Within HSE06 ΔSCF on r2SCAN geometries, the nearest metal to an H on metal at interstitial H (charge -1) in amorphous indium gallium zinc oxide with an atomic ratio of In:Ga:Zn = 1:1:2 (remark: not checked against measurements; a learned potential made the glass; some sites include a lasting rearrangement of the glass; most sites probably have a lower form) is found to have a Ga 2p binding energy shift scatter (1σ, 5 sites where the selected atom is Ga) of 0.22 eV and a Zn 2p binding energy shift scatter (1σ, 14 sites where the selected atom is Zn) of 0.28 eV.

The nearest metal to an H on metal at interstitial H (charge -1) in amorphous indium-gallium oxide (1:5 In:Ga) was studied in r2SCAN ΔSCF (remark: not checked against measurements; a learned potential made the glass; some sites include a lasting rearrangement of the glass; most sites probably have a lower form), where its Ga 2p binding energy shift scatter (1σ, 8 sites where the selected atom is Ga) equals 0.11 eV.

Within LAK ΔSCF on r2SCAN geometries, the nearest metal to an H on metal at an O vacancy holding one H (charge -1; with two electrons trapped on metals) in amorphous gallium-zinc oxide (5:1 Ga:Zn) (remark: not checked against measurements; a learned potential made the glass; most sites are probably less stable than at charge +1) is found to have a Ga 2p binding energy shift scatter (1σ, 4 sites where the selected atom is Ga) of 0.22 eV.

A metal with a share of the trapped electrons at an O vacancy holding one H (charge -1; with two electrons trapped on metals) in amorphous gallium-zinc oxide (1:2 Ga:Zn) was studied in r2SCAN ΔSCF (remark: not checked against measurements; a learned potential made the glass; some sites include a lasting rearrangement of the glass; most sites are probably less stable than at charge +1), where its Ga 2p binding energy shift scatter (1σ, 4 sites where the selected atom is Ga) equals 0.22 eV.

Within LAK ΔSCF on r2SCAN geometries, the nearest metal to an H on metal at an O vacancy holding one H (charge +1) in Ga₂O₃ in the amorphous phase (remark: not checked against measurements; a learned potential made the glass; some sites include a lasting rearrangement of the glass) is found to have a Ga 2p binding energy shift scatter (1σ, 12 sites where the selected atom is Ga) of 0.26 eV.

A metal with a share of the trapped electrons at an O vacancy holding one H (charge -1; with two electrons trapped on metals) in amorphous indium gallium zinc oxide with an atomic ratio of In:Ga:Zn = 1:2:1 was studied in HSE06 ΔSCF on r2SCAN geometries (remark: not checked against measurements; a learned potential made the glass; some sites may ionize in a larger cell; some sites aren't minima in HSE06; some sites include a lasting rearrangement of the glass; most sites are probably less stable than at charge +1), where its Ga 2p binding energy shift scatter (1σ, 8 sites where the selected atom is Ga) equals 0.27 eV and its In 3d binding energy shift scatter (1σ, 11 sites where the selected atom is In) equals 0.19 eV.

Within HSE06 ΔSCF on r2SCAN geometries, a metal with a share of the trapped electrons at interstitial H (charge -1; with two electrons trapped on metals) in amorphous indium-gallium oxide (1:1 In:Ga) (remark: not checked against measurements; a learned potential made the glass; some sites may ionize in a larger cell; most sites include a lasting rearrangement of the glass; most sites are probably less stable than at charge +1) is found to have a Ga 2p binding energy shift scatter (1σ, 6 sites where the selected atom is Ga) of 0.37 eV.

The nearest metal to an H on metal at an O vacancy holding two H (charge +2) in InGaZnO₄ in a low-density amorphous state at 4.75 g/cm³ was studied in r2SCAN ΔSCF (remark: not checked against measurements; a learned potential made the glass), where its Ga 2p binding energy shift scatter (1σ, 6 sites where the selected atom is Ga) equals 0.44 eV.

Within r2SCAN ΔSCF, the nearest metal to an H on metal at an O vacancy holding one H (charge +1) in amorphous indium-gallium oxide (3:1 In:Ga) (remark: not checked against measurements; a learned potential made the glass) is found to have a Ga 2p binding energy shift scatter (1σ, 7 sites where the selected atom is Ga) of 0.20 eV.

Within LAK ΔSCF on r2SCAN geometries, a metal with a share of the trapped electrons at interstitial H (charge -1; with two electrons trapped on metals) in amorphous In-Ga-Zn oxide (In:Ga:Zn = 3:1:1) (remark: not checked against measurements; a learned potential made the glass; most sites may ionize in a larger cell; some sites include a lasting rearrangement of the glass; most sites are probably less stable than at charge +1) is found to have a Ga 2p binding energy shift scatter (1σ, 5 sites where the selected atom is Ga) of 0.26 eV.

Within r2SCAN ΔSCF, a metal with a share of the trapped electrons at interstitial H (charge -1; with two electrons trapped on metals) in amorphous In-Ga-Zn oxide (In:Ga:Zn = 2:3:1) (remark: not checked against measurements; a learned potential made the glass; some sites may ionize in a larger cell; some sites include a lasting rearrangement of the glass; most sites are probably less stable than at charge +1) is found to have a Ga 2p binding energy shift scatter (1σ, 7 sites where the selected atom is Ga) of 0.21 eV.